Computed values

At the r²SCAN+rVV10 level, Ag1 Br2 Cs1 (P4/nmm, no. 129) (remark: without LO-TO splitting) shows a highest Γ-point phonon frequency of 165 cm⁻¹.

According to r²SCAN+rVV10, monoclinic K2TeBr6 (P21/c) (remark: without LO-TO splitting) has a highest Γ-point phonon frequency of 194 cm⁻¹.

According to r²SCAN+rVV10, Br7 Nb3 S1 (P3m1, no. 156) (remark: without LO-TO splitting) has a highest Γ-point phonon frequency of 437 cm⁻¹.

According to r2SCAN, Ga2 O5 Zn2 (R3m, no. 160) (remark: without LO-TO splitting) has a highest Γ-point phonon frequency of 685 cm⁻¹.

At the r²SCAN+U level, KFe(SO4)2·H2O (P21/m) (remark: without LO-TO splitting) shows a highest Γ-point phonon frequency of 3558 cm⁻¹.

At the r2SCAN level, Mn1 Pd2 (Pnma, no. 62) (remark: without LO-TO splitting) shows a highest Γ-point phonon frequency of 218 cm⁻¹.

At the r2SCAN level, mercury(II) hydroxide fluoride (P2₁2₁2₁, no. 19) (remark: without LO-TO splitting) shows a highest Γ-point phonon frequency of 2815 cm⁻¹.

At the r²SCAN+U level, Ge1 Li2 O5 V1 (P4/nmm, no. 129) (remark: without LO-TO splitting) shows a highest Γ-point phonon frequency of 929 cm⁻¹.

At the r2SCAN level, Bi3 Cu1 O6 (Cmc2₁, no. 36) (remark: has imaginary modes; without LO-TO splitting) shows a highest Γ-point phonon frequency of 536 cm⁻¹.

At the r2SCAN level, B1 Fe1 W1 (Pnma, no. 62) (remark: without LO-TO splitting) shows a highest Γ-point phonon frequency of 569 cm⁻¹.

At the r²SCAN+U level, Fe1 Ni1 O12 V4 (C2, no. 5) (remark: without LO-TO splitting) shows a highest Γ-point phonon frequency of 963 cm⁻¹.

At the r2SCAN level, monoclinic stannous fluoride (remark: without LO-TO splitting) shows a highest Γ-point phonon frequency of 475 cm⁻¹.

According to r²SCAN+rVV10, Br5 Pr2 (P2₁/m, no. 11) (remark: without LO-TO splitting) has a highest Γ-point phonon frequency of 182 cm⁻¹.

At the r²SCAN+rVV10 level, iridium pentafluoride (C2/c, no. 15) (remark: without LO-TO splitting) shows a highest Γ-point phonon frequency of 702 cm⁻¹.

According to r2SCAN, Ca2AlTaO6 (I4/m) (remark: has imaginary modes; without LO-TO splitting) has a highest Γ-point phonon frequency of 878 cm⁻¹.

At the r²SCAN+rVV10 level, LaSbS3 (P21/c) (remark: without LO-TO splitting) shows a highest Γ-point phonon frequency of 364 cm⁻¹.